Si₅C₅H₂ [Cmc2₁, no. 36], (010) facet / r2SCAN+rVV10 / E_surf: 0.2 J m-2
Co₃Rh₂Pd₄ [Cm, no. 8] / r²SCAN / mean atomic volume: 14 Å³ per atom
ScTaN₂ [P6₃/mmc, no. 194] / r²SCAN / mean atomic volume: 11 Å³ per atom
Rb₂NaGdH₆ [Fm3̄m, no. 225] / HSE06 / computed E_gap: 3.5 eV
HgBe3Br6 [R-3], (11-20) surface / r2SCAN+rVV10 / adsorption energy of CO calculated with this run's functional: -0.52 eV / adsorbate bond length d(CO): 1.123 angstrom
V6WRu [P4/mmm] / r²SCAN / incompressibility: 222 GPa
K₃LiNb₄O₁₂ [P4mm, no. 99] / r²SCAN / total magnetic moment per atom: 0.0 μB/atom
KTcN₂ [Cmce, no. 64] / r2SCAN+rVV10 / enthalpy of formation: -0.3 eV per atom
Ba₁₅Sc₁₆Ir₄O₄₅ [C2/m, no. 12] / HSEsol / mean atomic volume: 14 Å³ per atom
Sc₃Mg₂B₄F [P3m1, no. 156], treated as non-magnetic / r²SCAN / mean atomic volume: 14 Å³ per atom
YZr8N9 [I4/mmm] / r²SCAN / total magnetic moment per atom: 0.0 μB/atom
Rb₃Pd₉Ge₄Si₂ [Cm, no. 8] / r²SCAN / shear modulus μ: 36 GPa / modulus of elasticity: 95 GPa
FeB-type TiSi [Pnma, no. 62], (001) facet / r²SCAN / E_surf: 2.0 J m-2
Hg₃CdSe₄ [Pmn2₁, no. 31], (110) facet / r2SCAN+rVV10 / ionization potential (IP): 5.7 eV
V₃Se₃I [P3m1, no. 156] / HSE06 / computed E_gap: 1.4 eV
Ba₆Cu₄Sc₃InO₁₀S₄ [Amm2, no. 38] / r²SCAN / incompressibility: 92 GPa